DFT results

[DFT-r2SCAN] NiBa3O4 in R-3c: largest single-site spin moment (m_max) = 1.373 μB
[r²SCAN+rVV10] MnNa2SiSe4 in P-4: largest single-site spin moment (m_max) = 4.404 μB
[HSE12s] NiCo2Rb2S4(110) surface in Fmmm, 4.9 Å thick layer: largest single-site spin moment (m_max) = 2.250 μB
[DFT (LDA)] Sn3HfS6Se2 in P3m1, neutral Sn interstitial, calculated in a cell of 36 atoms: largest single-site spin moment (m_max) = 0.000 μB
[PBEsol+SOC] VHf3N4 in Pm-3m (remark: not the ground state; doubtful: the run may have ended in a false, metastable or unconverged electronic or spin state): largest single-site spin moment (m_max) = 0.004 μB
[LDA+U] AuMnO3(100) surface in P2_1/m, 8.9 Å thick layer (remark: not the ground state): largest single-site spin moment (m_max) = 4.210 μB
[AK13] MnLi2TeO6 in R3: largest single-site spin moment (m_max) = 2.939 μB
[MS0] TlRuF6 in R-3: largest single-site spin moment (m_max) = 2.154 μB
[r²SCAN+D3(BJ)-ATM] ZrV2MgO6 in R3: largest single-site spin moment (m_max) = 1.650 μB
[HISS] CrSr2BaF8(110) surface in P-1, 3.5 Å thick layer: largest single-site spin moment (m_max) = 3.297 μB
[N12] CoHfF6 in R-3: largest single-site spin moment (m_max) = 2.675 μB
[DFT-HSE06] Fe2La3Sb3O14 in R-3m: largest single-site spin moment (m_max) = 3.703 μB
[DFT-HSE06] TlMoOI4 in C2, two-dimensional crystal, 3L (remark: not the ground state): largest single-site spin moment (m_max) = 0.506 μB
[optB88-vdW] CrZnScO4 in Imma: largest single-site spin moment (m_max) = 2.686 μB
[DFT-PBEsol] Cd2MgS3, slab model of the (10-10) surface, ~10 Å slab cut parallel to {211} of the cubic parent structure, with Mn occupying the outermost Cd sites: largest single-site spin moment (m_max) = 3.854 μB
[DFT-HSE06] NbVO4 in Pbcn: largest single-site spin moment (m_max) = 1.597 μB